First-principles data

Task: estimate the rev-vdW-DF2 result for an R-type MoSe2/WSe2 heterobilayer (MoSe2 on top) with AbA CaC stacking (site letters run upward, anions uppercase, layers constrained to equal in-plane lattice constants, doped between two symmetric gate electrodes, Fermi statistics at 300 K, nuclei fixed) (remark: not checked against measurements).
Answer: electronic free energy relative to AbA BcB stacking with 3×10¹³ holes per cm² 0.86 meV per unit cell, electronic free energy relative to AbA BcB stacking with 1×10¹³ holes per cm² 1.07 meV per unit cell, electronic free energy relative to AbA BcB stacking with 0.3×10¹³ holes per cm² 1.14 meV per unit cell, electronic free energy relative to AbA BcB stacking with no carriers 1.17 meV per unit cell, electronic free energy relative to AbA BcB stacking with 0.3×10¹³ electrons per cm² 1.07 meV per unit cell and electronic free energy relative to AbA BcB stacking with 1×10¹³ electrons per cm² 0.86 meV per unit cell

Task: estimate the rev-vdW-DF2 result for a bilayer of MoSSe (S-Mo-Se from the bottom) on MoSSe (Se-Mo-S from the bottom) midway between AbA BcB and AbA CaC stacking (sites lettered from the bottom, anions in capitals, doped by two symmetric gates, carriers at 300 K, atoms held fixed) (remark: not checked against measurements).
Answer: electronic free energy relative to AbA BcB stacking with 3×10¹³ holes per cm² 19.11 meV per unit cell, electronic free energy relative to AbA BcB stacking with 1×10¹³ holes per cm² 18.29 meV per unit cell, electronic free energy relative to AbA BcB stacking with 0.3×10¹³ holes per cm² 17.92 meV per unit cell, electronic free energy relative to AbA BcB stacking with no carriers 17.75 meV per unit cell, electronic free energy relative to AbA BcB stacking with 0.3×10¹³ electrons per cm² 17.77 meV per unit cell and electronic free energy relative to AbA BcB stacking with 1×10¹³ electrons per cm² 17.80 meV per unit cell

Q: What does rev-vdW-DF2 give for a parallel bilayer of MoSe2 midway between AbA BcB and AbA CaC stacking (sites lettered from the bottom, anions in capitals, doped by two symmetric gates, carriers at 300 K, atoms held fixed) (remark: not checked against measurements)?
A: The electronic free energy relative to AbA BcB stacking with 3×10¹³ holes per cm² is 18.68 meV per unit cell, the electronic free energy relative to AbA BcB stacking with 1×10¹³ holes per cm² is 17.91 meV per unit cell, the electronic free energy relative to AbA BcB stacking with 0.3×10¹³ holes per cm² is 17.56 meV per unit cell, the electronic free energy relative to AbA BcB stacking with no carriers is 17.40 meV per unit cell, the electronic free energy relative to AbA BcB stacking with 0.3×10¹³ electrons per cm² is 17.41 meV per unit cell and the electronic free energy relative to AbA BcB stacking with 1×10¹³ electrons per cm² is 17.42 meV per unit cell.

Task: estimate the r²SCAN+rVV10 result for a parallel bilayer of WS2 on MoS2 midway between AbA BcB and AbA CaC stacking (site letters run upward, anions uppercase, layers constrained to equal in-plane lattice constants, doped between two symmetric gate electrodes, Fermi statistics at 300 K, nuclei fixed) (remark: not checked against measurements).
Answer: electronic free energy relative to AbA BcB stacking with 3×10¹³ holes per cm² 14.63 meV per unit cell, electronic free energy relative to AbA BcB stacking with 1×10¹³ holes per cm² 14.06 meV per unit cell, electronic free energy relative to AbA BcB stacking with 0.3×10¹³ holes per cm² 13.80 meV per unit cell, electronic free energy relative to AbA BcB stacking with no carriers 13.68 meV per unit cell, electronic free energy relative to AbA BcB stacking with 0.3×10¹³ electrons per cm² 13.74 meV per unit cell and electronic free energy relative to AbA BcB stacking with 1×10¹³ electrons per cm² 13.88 meV per unit cell